Relaxed structures from a DFT study of Be on Si's site next to Sc on Si's site in SiC (P63mc); 4H polytype, on the quasi-cubic site of Si and the quasi-cubic site of Si

They can include metastable forms, forms that only their symmetry keeps from distorting, and reference structures, such as a clean host or a free molecule. Many lattices were held, and may come from another functional. Learned potentials proposed many of the starting structures, and made any amorphous part.

A supercell with the defect (1 Be, 80 C, 1 Sc and 78 Si atoms, net moment 1 μB), relaxed in HSE06:
160
Lattice="-6.1558 10.6622 0 7.6948 -2.6655 -10.0772 -12.3116 -5.3311 0" pbc="T T T"
Si -6.159 -5.321 -10.071
Si 1.496 -2.691 -10.075
Si -0.01 0.017 -10.076
Si 3.085 -0.004 -10.064
Si 1.644 2.613 -10.063
Si -1.387 2.722 -10.058
Si 0.032 5.209 -10.068
Si 1.53 7.972 -10.066
Si 4.581 -2.461 -9.972
Be -3.286 5.524 -9.898
C -6.156 -5.338 -8.188
C -3.082 -5.333 -8.189
C -7.689 -2.668 -8.189
C -4.616 -2.661 -8.192
C -1.538 -2.658 -8.19
C 1.53 -2.66 -8.186
C 4.609 -2.683 -8.164
C -9.235 -0.002 -8.193
C -6.156 0.01 -8.199
C -3.071 0.009 -8.193
C -0.002 0.01 -8.188
C 3.085 -0.008 -8.176
C -10.776 2.661 -8.182
C -7.695 2.669 -8.193
C -1.529 2.681 -8.184
C 1.561 2.653 -8.178
C -6.162 5.339 -8.188
C -3.095 5.344 -8.151
C -0.004 5.318 -8.191
C -4.6 2.684 -8.091
Si -4.613 -6.221 -7.553
Si -6.155 -3.553 -7.566
Si -3.075 -3.552 -7.573
Si -0.007 -3.558 -7.56
Si -7.686 -0.882 -7.567
Si -4.617 -0.869 -7.58
Si -1.545 -0.884 -7.561
Si 1.53 -0.891 -7.555
Si -9.223 1.777 -7.56
Si -6.134 1.797 -7.57
Si -3.086 1.787 -7.55
Si 0.007 1.781 -7.551
Si -7.689 4.443 -7.567
Si 1.545 4.435 -7.556
Si -1.573 4.463 -7.559
Si 0.012 7.089 -7.555
Si 4.624 -0.87 -7.526
Si 3.09 1.775 -7.543
Si -4.612 4.451 -7.54
Si -3.111 7.082 -7.543
C -9.231 -3.557 -5.658
C -6.166 -3.558 -5.679
C -3.08 -3.55 -5.683
C -10.772 -0.891 -5.662
C -7.696 -0.885 -5.672
C -4.621 -0.868 -5.691
C -1.538 -0.893 -5.662
C 1.537 -0.889 -5.661
C -12.313 1.773 -5.664
C -9.233 1.778 -5.667
C -6.165 1.778 -5.661
C 0.003 1.776 -5.658
C -10.772 4.447 -5.654
C -7.688 4.443 -5.67
C -1.537 4.439 -5.655
C -6.151 7.104 -5.665
C -7.681 -6.215 -5.635
C -3.061 1.764 -5.641
C -4.616 4.449 -5.638
C -3.079 7.119 -5.649
Si -1.532 -2.674 -5.06
Si -4.632 -2.643 -5.112
Si -4.615 2.664 -5.052
Si -9.217 5.336 -5.063
Si -6.138 -5.314 -5.009
Si -10.77 -2.666 -5.036
Si -7.696 -2.656 -5.045
Si -9.231 0.003 -5.043
Si -6.16 0.011 -5.048
Si -3.077 -0.011 -5.039
Si -0.001 -0.001 -5.04
Si 3.073 0.002 -5.033
Si -13.85 2.662 -5.03
Si -10.768 2.664 -5.043
Si -7.692 2.668 -5.043
Si -1.535 2.664 -5.033
Si -6.144 5.326 -5.04
Si -3.076 5.332 -5.036
Si 0 5.325 -5.036
Si -4.618 7.997 -5.034
C -4.658 -2.619 -3.269
C -9.239 -5.335 -3.157
C -7.704 -2.649 -3.169
C -9.234 0.005 -3.155
C -6.162 0.008 -3.154
C -13.848 2.67 -3.152
C -10.764 2.67 -3.162
C -9.2 5.343 -3.173
C -6.128 5.316 -3.154
C -7.682 7.974 -3.17
C -10.775 -2.669 -3.147
C -12.306 -0.001 -3.146
C -3.082 -0.039 -3.117
C -0.005 -0.007 -3.146
C -4.606 2.65 -3.15
C -7.696 2.676 -3.148
C -1.537 2.652 -3.139
C -3.062 5.326 -3.145
C -12.279 5.365 -3.066
C -4.618 7.993 -3.142
Si -3.116 -1.856 -2.593
Si -10.69 6.332 -2.622
Si -10.777 -4.446 -2.513
Si -7.731 -4.405 -2.508
Si -12.31 -1.78 -2.519
Si -9.238 -1.769 -2.516
Si -6.174 -1.765 -2.511
Si -13.841 0.89 -2.513
Si -10.766 0.894 -2.518
Si -7.699 0.898 -2.521
Si -4.621 0.874 -2.533
Si -1.546 0.871 -2.529
Si -12.301 3.534 -2.502
Si -6.141 3.541 -2.526
Si -3.074 3.548 -2.523
Si -15.387 3.556 -2.517
Si -9.236 3.572 -2.531
Si -7.644 6.199 -2.525
Si -4.596 6.212 -2.52
Si -6.161 8.878 -2.525
C -10.138 6.808 -0.808
C -9.366 8.097 -0.833
C -12.305 3.455 -0.663
C -13.987 6.312 -0.67
C -10.813 -4.454 -0.619
C -12.321 -1.785 -0.623
C -9.272 -1.751 -0.622
C -6.212 -1.757 -0.641
C -1.564 0.847 -0.621
C -13.845 0.881 -0.621
C -10.762 0.889 -0.624
C -7.712 0.916 -0.625
C -4.636 0.858 -0.626
C -6.131 3.516 -0.624
C -3.078 3.539 -0.62
C -15.398 3.559 -0.627
C -9.256 3.615 -0.631
C -7.519 6.131 -0.622
C -4.568 6.211 -0.624
C -6.194 8.87 -0.626
Sc -12.081 5.543 -0.17
Si -10.783 -2.671 -0.003
Si -7.729 -2.633 -0.01
Si -15.362 -0.004 0
Si -12.307 0.006 -0.005
Si -9.244 0.007 -0.003
Si -13.84 2.675 -0.011
Si -10.787 2.669 -0.005
Si -15.398 5.344 -0.007
Si -4.615 7.989 -0.004
